Calculated properties

| Formula | Method | b(¹³C) at C1 [MHz] |
|---|---|---|
| NV⁻ in strained 3C-SiC (3 back-site Sn atoms, ε = (+2, +2, −2)%) | r2SCAN hyperfine tensor | 23.2 |